Calculated properties

a neutral Li atom interacting with a neutral Ir atom in vacuum (lowest-energy state found, with respect to the isolated atoms) was studied in scalar-relativistic LDA (remark: not checked against measurements; lacks spin-orbit coupling, which matters here), where its interaction energy (0.7 Å apart) equals 117.9 eV, its interaction energy (0.8 Å apart) equals 69.19 eV, its interaction energy (0.9 Å apart) equals 40.60 eV, its interaction energy (1 Å apart) equals 23.70 eV, its interaction energy (1.1 Å apart) equals 13.77 eV and its interaction energy (1.2 Å apart) equals 7.997 eV.
Within RPBE on rescaled r²SCAN geometries, the fluorine interstitial in nickel monoaluminide in Pm$\bar{3}$m (P_F$_{2}$ = 1 bar, solid solution only, compounds not considered) (remark: not checked against measurements) is found to have a log10 of the solubility in F atoms per host atom (100 °C) of -9.2, a log10 of the solubility in F atoms per host atom (400 °C) of -6.7 and a log10 of the solubility in F atoms per host atom (800 °C) of -5.4.
Within transition-state theory on rev-vdW-DF2//r²SCAN+rVV10, the reaction SiCl3CH3(g) → SiCl2CH3* + Cl* (dissociative adsorption) at two neighbouring atoms of a step's edge (bare C and bare C) on otherwise hydrogen-terminated 4H-SiC(0001) surface with steps one bilayer high (2.62 nm² surface cell) (remark: r2SCAN+rVV10 missed its lab check on barriers; a spin crossing wasn't calculated; its electronic state is in doubt; the saddle may be that of another motion) is found to have a log10 of the rate constant of crossing the barrier in s⁻¹ (from the adsorbed state, 1100 °C) of 6.9.
Within rev-vdW-DF2//r²SCAN+rVV10, the reaction HfCp(NMe2)3 → Hf(C5H5)(NMe2)2* + NMe2* (HfCp(NMe2)3 = (cyclopentadienyl)tris(dimethylamido)hafnium) at a full inhibitor layer of diethyl sulfide (bound by Et2S → C2H5S* + C2H5*; 2.5 per nm²) on clean Ru(0001) surface (1.57 nm² supercell) (remark: not checked against measurements; the inhibitors move aside, over an unknown barrier) is found to have a reaction energy (from the separated reactants to the adsorbed products) of 1.58 eV.